DFT results

Crystal & Symmetry & Functional & Result & measured \\
\hline
tetragonal NiPtRu$_4$Ta$_2$ & P4/mmm & r²SCAN & electronic density of states near the Fermi level (within about 0.2 eV) 0.782 states/eV per atom & - \\
trigonal S$_2$Se$_2$SnZr & P$\bar{3}$m1 & LDA & calculated lowest direct bandgap 1.136 eV & - \\
hexagonal LaCmBr$_3$Cl$_3$ & P$\bar{6}$ & MVS & largest single-site spin moment (m$_{max}$) 6.575 μ_B & - \\
rhombohedral Ni$_9$TiYZr & R3m & r2SCAN+SOC & volume per atom 13 A^3/atom & - \\
Sc3Sn & Pm-3m & SCAN & calculated electronic band gap 0.0 eV & - \\
tetragonal AuCo$_2$Sn & P4/mmm & PBEsol & heat of formation 0.1 eV atom⁻¹ & - \\
alpha-cristobalite GeO$_2$ & - & rev-vdW-DF2 & elastic stiffness constant C$_{33}$ 43.47 GPa; elastic stiffness constant C$_{44}$ 43.53 GPa; Poisson's ratio ν$_H$ in the Hill approximation 0.164; polycrystalline longitudinal sound velocity 3.881 km/s; shear sound speed (polycrystalline) 2.460 km/s; elastic Debye temperature θ$_D$ 331.1 K & GeO2 (amorphous): longitudinal speed of sound = 3.61 km/s (290 K), transverse speed of sound = 2.21 km/s (290 K), Debye temperature = 309 K (low-temperature limit); GeO2 (amorphous, vitreous): Poisson's ratio = 0.197 (298 K) \\
trigonal AsGa$_2$P$_5$Sb$_4$ & P3m1 & HSE06 & calculated electronic band gap 0.0 eV & - \\